First-principles data

Crystal & Space group & System & lab value & Functional & Remark & Work function [eV] \\
\hline
tetragonal In$_{4}$AgAu(101) slab & P4/mmm & film 7.6 angstroms in thickness & - & DFT (LDA) & - & 4.2 \\
hexagonal Cu$_{3}$Ni(11$\bar{2}$0) slab & P$\bar{6}$m2 & film 5.0 angstroms in thickness & - & DFT (LDA) & - & 4.5 \\
Sn$_{2}$TaS$_{4}$Se$_{2}$ & - & Cl at the S position (next to 3 Sn) in a sheet, 1/12 substitution & - & WC & doubtful & 5.4 \\
rhombohedral NiFe$_{2}$Mn(11$\bar{2}$0) slab & R$\bar{3}$m & film 7.3 angstroms in thickness & - & DFT-r2SCAN & doubtful & 4.0 \\
cubic RuPu(110) slab & Pm$\bar{3}$m & film 7.0 angstroms in thickness & - & DFT-PBEsol & doubtful & 3.2 \\
cubic Mo(001) slab & Pm$\bar{3}$n & film 10.6 angstroms in thickness & Mo (bcc, Im-3m): work function 4.53 eV (single crystal, (001) face) & MS0 & - & 4.1 \\
tetragonal ZnW$_{2}$Ti$_{3}$(110) slab & P4/mmm & film 9.0 angstroms in thickness & - & WC & - & 4.2 \\
Pt3NiAl5 & P3m1 & (11-20) surface, 6.2 Å film & - & DFT-PBEsol & - & 4.6 \\
Ga$_{6}$Te$_{5}$Se & - & Ge at the Ga position (site 2 of 6) in a sheet, 1/18 substitution & - & DFT-HSE06 & doubtful & 4.4 \\
orthorhombic RhIr(010) slab & Pmmn & film 11.4 angstroms in thickness & - & DFT-HSE06 & - & 5.5 \\
Pd2NiAu & P4/mmm & (110) surface, 5.9 Å film & - & r2SCAN+rVV10 & - & 5.0 \\
CoSe$_{2}$ & - & thin (100)-oriented layer, ≈9 Å thick, Se → Te substitution at the outermost Se sites & - & DFT-HSE06 & - & 4.9 \\
tetragonal Cu$_{4}$Ag(101) slab & P4/nmm & film 10.7 angstroms in thickness & - & DFT-HSE06 & - & 4.3 \\
tetragonal Mn$_{5}$MoV$_{4}$(110) slab & P4/mmm & film 8.1 angstroms in thickness & - & DFT-PBEsol & - & 4.8 \\
tetragonal Ir$_{8}$Nb(110) slab & I4/mmm & film 11.6 angstroms in thickness & - & TM & - & 5.3 \\
cubic CoIrHfSc(110) slab & F$\bar{4}$3m & film 6.7 angstroms in thickness & - & BEEF-vdW & - & 4.2 \\
HfTaS3Se & Pm, #6 & two-dimensional (2D) nanosheet, 1L & - & r2SCAN+D3(BJ) & doubtful & 5.2 \\
hexagonal Ta$_{2}$Zr(10$\bar{1}$0) slab & P6$_{3}$/mmc & film 9.6 angstroms in thickness & - & DFT (LDA) & - & 3.5 \\
hexagonal CrGe(10$\bar{1}$0) slab & P6/mmm & film 5.7 angstroms in thickness & - & DFT (LDA) & doubtful & 4.4 \\
rhombohedral InTeS$_{2}$(10$\bar{1}$0) slab & R$\bar{3}$m & film 10.9 angstroms in thickness & - & DFT-PBEsol & doubtful & 5.1 \\
NbSn2 & I4/mmm & (001) surface, 18.5 Å film & - & r2SCAN+D3(BJ)-ATM & - & 4.0 \\
BaAu3Si & R3m & (11-20) surface, 13.5 Å film & - & DFT (LDA) & doubtful: the cells may differ in a second way, such as a distortion that only some of them made, so their differences needn't come from the stated change & 3.5 \\
orthorhombic PtTiSi$_{2}$(100) slab & Pmn2$_{1}$ & film 8.0 angstroms in thickness & - & r2SCAN+SOC & - & 4.4 \\
monoclinic Zr$_{2}$Y$_{3}$CaN$_{6}$(100) slab & C2/m & film 21.3 angstroms in thickness & - & DFT-r2SCAN & - & 2.5 \\
Cu2SnTe3 & Imm2 & (100) surface, 6.5 Å film & - & r2SCAN+SOC & - & 4.9 \\
CrB & - & thin (100)-oriented layer, ≈9 Å thick, Cr → Ta substitution at the outermost Cr sites & - & DFT-PBEsol & - & 4.7 \\
trigonal Au$_{2}$MgSrGe$_{2}$(11$\bar{2}$0) slab & P$\bar{3}$m1 & film 11.1 angstroms in thickness & - & DFT-HSE06 & - & 3.9 \\
monoclinic Ni$_{2}$Pt$_{6}$Nb(001) slab & C2/m & film 11.5 angstroms in thickness & - & DFT-HSE06 & - & 5.2 \\
tetragonal W$_{4}$Ta$_{5}$(110) slab & I4/mmm & film 13.7 angstroms in thickness & - & HISS & - & 5.1 \\
Ga$_{2}$Ir$_{2}$ScMg & - & thin (11$\bar{2}$0)-oriented layer, ≈9 Å thick, Ga → In substitution at the outermost Ga sites & - & DFT-HSE06 & - & 4.2 \\
tetragonal PdCo$_{3}$Fe$_{4}$(110) slab & I4$_{1}$/amd & film 8.1 angstroms in thickness & - & DFT-r2SCAN & - & 4.8 \\
orthorhombic Au$_{2}$CoLa$_{5}$(010) slab & Pbam & film 12.4 angstroms in thickness & - & r2SCAN+rVV10 & - & 2.7 \\